First-principles data

Formula	Space group	Case	Method	Remark	Result
Mg<sub>2</sub>YAu<sub>2</sub>	I4/mmm, tetragonal	-	HSE06	-	density of states within about 0.4 eV of the Fermi energy 0.448 states/eV per atom
NbMo3S4Se4	Cm	-	rVV10	-	density of states within about 0.4 eV of the Fermi energy 0.350 states/eV per atom
MnIrCoGe	F-43m, cubic	Fe<sub>Ir</sub>, 1 of 8 replaced	PBEsol	-	density of states within about 0.4 eV of the Fermi energy 0.388 states/eV per atom; DOS spin polarization near E<sub>F</sub> 66.63 %; total spin magnetic moment of the cell 39.01 μB; maximum atom-resolved spin moment 3.215 μB
Nb<sub>3</sub>Mo<sub>13</sub>	Amm2, orthorhombic	v<sub>Mo</sub>[0] (site 5 of 7), supercell of 32 atoms	PBEsol	-	density of states within about 0.4 eV of the Fermi energy 0.633 states/eV per atom
ZrTaIr<sub>2</sub>Si<sub>2</sub>	P2<sub>1</sub>/m, monoclinic	Mo<sub>Ta</sub>, 1 of 4 replaced	OFR2	-	density of states within about 0.4 eV of the Fermi energy 0.469 states/eV per atom
Mg<sub>3</sub>Sc<sub>4</sub>Cu	P4/mmm, tetragonal	Cd<sub>Mg</sub> (13-fold site), 1 of 12 replaced	LDA	-	density of states within about 0.4 eV of the Fermi energy 1.118 states/eV per atom
Cu<sub>2</sub>Al<sub>3</sub>	P-3m1, trigonal	Ta<sub>Cu</sub>, 1 of 18 replaced	r2SCAN+SOC	-	density of states within about 0.4 eV of the Fermi energy 0.260 states/eV per atom
PtCuAl	P-3m1, trigonal	Ni<sub>Pt</sub>, 1 of 12 replaced	PBEsol	-	density of states within about 0.4 eV of the Fermi energy 0.359 states/eV per atom
Hf6Nb6Sn3Si	R-3	-	BEEF-vdW	-	density of states within about 0.4 eV of the Fermi energy 0.978 states/eV per atom
Y<sub>2</sub>Ir<sub>3</sub>Ga	R-3m, rhombohedral	v<sub>Y</sub>[0], supercell of 24 atoms	HSE06	doubtful: the average over energy may be far from the value at the Fermi level itself, and can even change the other way	density of states within about 0.4 eV of the Fermi energy 0.480 states/eV per atom
YbAgBi	P6<sub>3</sub>mc, hexagonal	-	PBEsol	doubtful: the average over energy may be far from the value at the Fermi level itself, and can even change the other way	density of states within about 0.4 eV of the Fermi energy 3.314 states/eV per atom
Au5Cu3	P4/mmm	-	HSE06	-	density of states within about 0.4 eV of the Fermi energy 0.211 states/eV per atom